Calculated properties

Compound & Space group & Theory & Result \\
\hline
SrAg3Al3 & P21/m & r2SCAN meta-GGA & Sr 4d partial density of states at the Fermi level per eV per Sr atom 0.52; Ag 4d partial density of states at the Fermi level per eV per Ag atom 0.040; Al 3p partial density of states at the Fermi level per eV per Al atom 0.23 \\
hexagonal Y$_{3}$Rh$_{2}$PdSn$_{3}$ & P-62m & r2SCAN meta-GGA & formation energy from the elements -0.95 eV atom⁻¹ \\